Computed values

compound & space group & system & theory & remark & result \\
\hline
V2MnPd9 & #123 & - & PBEsol+SOC & - & magnetic moment 0.48 μB per atom \\
Sr3MoO6 & #12 & - & r2SCAN meta-GGA & - & lattice constant a 10.09 Å; lattice constant b 5.898 Å; lattice constant c 5.994 Å; density 5.076 g/cm³; mean distance to the nearest neighbour 2.096 Å; β of the conventional cell 123.5 ° \\
PbCr2O5 & #11 & - & HSE06 hybrid DFT & not the ground state; doubtful: it includes the strain energy of another functional's geometry & formation energy -1.65 eV per atom \\
ordered AuBr0.5I0.5 & - & two-dimensional crystal & PBEsol+D3(BJ)+U & doubtful & electron affinity 5.23 eV \\